DFT results

Task: estimate the HSE06 hybrid DFT result for P incorporated on the O sublattice in IGZO (P2/m) (Ga and Zn ordered in rows, charge 0, spin 1/2, on the O site with 2 Ga and 2 Zn at a mean 2.03 Å, about Cs symmetry, nucleus: P with 2 Ga at 2.21 Å and 2 Zn at 2.22 to 2.42 Å, part of the defect and with the most spin) (remark: this charge is never the stable one; the isotropic part lacks core polarization).
Answer: smallest-magnitude principal value of the ³¹P hyperfine tensor -29.1 MHz, ³¹P hyperfine parameter A_yy (principal value of intermediate magnitude) -32.1 MHz and ³¹P A-tensor principal component of greatest magnitude 673 MHz

Task: estimate the rev-vdW-DF2//r2SCAN+rVV10 result for the etch step *HfCl3 + HF(g) → *HfCl3-F + H (on 1 O) (HF splitting its H-F bond) on chlorinated monoclinic HfO2(-111), with 2.3 terminal Cl and 6.9 bridging Cl per nm² (1.31 nm² cell) (remark: not checked against measurements; includes the strain of a crowded layer).
Answer: reactant adsorption energy before reaction (negative means binding) -0.32 eV, ΔE_rxn (separated reactants → product) 0.41 eV and energy of the lowest-lying product found for the same dissociation relative to the separated reactants (connectivity may differ from that written) -0.28 eV

Task: estimate the scalar-relativistic PBE0 result for an isolated pair of neutral Nb and Tc atoms (lowest electronic state found, relative to the separate atoms) (remark: not checked against measurements).
Answer: pair potential V(r) at r = 0.7 Å 857.6 eV, pair potential V(r) at r = 0.8 Å 512.5 eV, pair potential V(r) at r = 0.9 Å 300.5 eV, pair potential V(r) at r = 1 Å 175.5 eV, pair potential V(r) at r = 1.1 Å 102.2 eV and pair potential V(r) at r = 1.2 Å 58.30 eV

Q: What does r2SCAN+rVV10 give for Ti(NMe2)4 adsorbed on Si(111), with one CH3 on each top Si atom (non-dissociative adsorption, θ = 0.87 nm⁻²)?
A: The surface deformation energy is 0.00 eV, the ΔE_def of the adsorbate is 0.04 eV, the interaction energy of the deformed adsorbate and surface is -0.56 eV and the non-local van der Waals contribution to the adsorption energy is -0.44 eV.

Task: estimate the HISS result for a vacant N site near the interface of Si3N4 on both polar faces of Al0.25Ga0.75N (3.4 Å into the amorphous Si3N4 from interface 1, the metal face, (0001), of Al0.25Ga0.75N against Si3N4, at a site bonded to 3 Si, Fermi level at the VBM of Al0.25Ga0.75N, against N2 molecules) (remark: one site in one model; not checked against measurements).
Answer: formation energy, charge state +1 2.51 eV

Task: estimate the r2SCAN-D4/SMD//B3LYP-D4 result for the aqueous cleavage of the Sn-O bond of Sn(OH)3-OSn(OH)3 (a cluster model of SnO2) by NH2OH (by its O) (3 further explicit waters, etchant at 1 mol/L, an alternative to the lowest path found, a path on which the metal first binds the new group) (remark: this method missed its lab check; the metal has fewer neighbors than in many solids, so may react far more easily than its film; the metal may hold too few waters; ωB97M-V's barriers on metals are below measured ones; forms with a further bridge, which can be much lower, were left out).
Answer: Gibbs energy of activation at 25 °C taken as the largest increase from the reactants or any preceding minimum 61.8 kJ/mol

Task: estimate the HSE06-D3(BJ)//r2SCAN+rVV10 result for the etch step (*O)2SiF2 + COF2(g) → (*O)SiF3 + *OCOF (COF2 breaking the Si-O back bond) on α-quartz SiO2(0001) with 9.7 F per nm² (1.44 nm² cell) (remark: one edge is a state of the slab's back).
Answer: calculated E_gap (thin slab, incl. surface states, before reaction) 7.75 eV, HOMO level of the slab before the etch step (E_vac = 0) -10.33 eV, E_LUMO (slab, before reaction, vs. vacuum) -2.58 eV and calculated band gap of the thin slab with adsorbed products, including surface states 7.26 eV

Q: What does rev-vdW-DF2 give for a single I-for-Rh substitution in the uppermost atomic plane of Rh(111) (relaxed I position: off-site) (remark: this method missed its lab check on pure metals)?
A: The E_f(I_Rh) vs. HI(g) − 0.5 H2(g) and solid Rh is -1.09 eV and the impurity segregation energy, E(this site) − E(same site type 4.3 Å deep) is -3.33 eV.

Q: What does r2SCAN on r2SCAN+rVV10 geometries give for intact adsorbed MeSH on Mo(110), with half a layer of O in threefold hollows (2×1) (coverage 0.89 per nm²) (remark: at best metastable, as a reacted form is lower)?
A: The Φ (with adsorbate) is 4.31 eV.

Q: What does HSE06 hybrid DFT give for Ga-doped wurtzite AlN with Ga on 50% of cation sites (zero stress, single Al24Ga24N48 SQS, monodomain state) (remark: not checked against measurements)?
A: The C11 is 386 GPa, the C12 is 137 GPa, the C13 is 102 GPa, the C33 is 401 GPa and the C44 is 109 GPa.

Task: estimate the rev-vdW-DF2 result for CH3C(CH)CHC(CH2)CH3 adsorbed on Ru(10-15).
Answer: nearest surface Ru distance from adsorbate C 2.10 angstrom, nearest surface Ru distance from adsorbate H 1.78 angstrom, r(C–H) within the adsorbate 1.24 angstrom and longest C-C bond length in the adsorbate 1.52 angstrom

Task: estimate the r2SCAN ΔSCF on r2SCAN+rVV10 geometries result for a C atom (in C5H14AlO; bonded to 3 H and C; one of 2 alike) of reacted AlMe2(OiPr) (turned into C5H14AlO (with H from the slab, on O)) on fully oxygen-covered TiN(111), with the O adatoms extending the N sublattice and a third of them carrying H (adsorbed at a surface density of 1.08 × 10¹⁴ per cm²) (remark: its lab check passed, but had no case like this; an idealized termination; other products may be lower; the hole is probably overscreened in this small cell).
Answer: C 1s binding energy (referenced to the Fermi level, calibrated to one measured line) 285.90 eV